r²SCAN+rVV10 gives a neutral O atom on Sb's site in clean (110)-oriented GaSb surface (cell cross-section 1.58 nm² parallel to the surface) (remark: includes a rearrangement of the surface; the dopant has lost some of that site's bonds) a QTAIM charge of the O atom in the second atomic layer of -1.30 e, a q(O) from Bader partitioning, layer 3 of -1.29 e, an atoms-in-molecules charge of O, fourth atomic layer of -1.29 e and a Bader partial charge on oxygen in the 6th atomic layer of -1.29 e. r²SCAN+rVV10 predicts that a neutral O atom on P's site in clean GaP(110) (1.25 nm² cell) has a Bader charge of O in the topmost layer of -1.28 e, a QTAIM charge of the O atom in the second atomic layer of -1.29 e and a Bader partial charge on oxygen in the 6th atomic layer of -1.28 e. DFT-r2SCAN predicts that interstitial O in zinc-blende ZnSe in F-43m has a QTAIM charge of the O atom with the defect in the +1 charge state of -1.08 e.